Formula, Method, Remark, Result
Nd0.6B0.4O1.09N0.27/GaN stack, r²SCAN with hybrid band edges, a learned potential made the glass; this method failed a lab check: barrier for electrons; 4f levels left out, "conduction band offset (CBO, the insulator relative to the semiconductor) 1.851 eV"
interface between cobalt and lead, r2SCAN meta-GGA, -, specific interface energy σ_int 1.006 J/m2; work of separation W_sep 1.702 J/m2